Na2H4NiSe2O10 in P-1, (100)-plane biaxial strain: +2% by mBJ => max. atomic spin moment ms 1.845 μ_B
sodium lanthanum titanate (NaLaTi2O6) in I-42m by PBEsol => atomic volume 11.5 Å³ per atom